In6P3As2Sb (P-4m2), neutral Sb-on-As antisite, 24-atom cell | PBEsol | calculated gap between filled and empty levels 0.000 eV
SnGeSeTe (Pm) | HSE06@PBE | calculated smallest direct gap 0.963 eV
LaSi2NbO8 (I-4m2) | SCAN | calculated smallest direct gap 2.851 eV
gamma titanium aluminide, (110) facet, 4.0 Å film | WC | density of states within about 0.2 eV of the Fermi level 2.157 states/eV per atom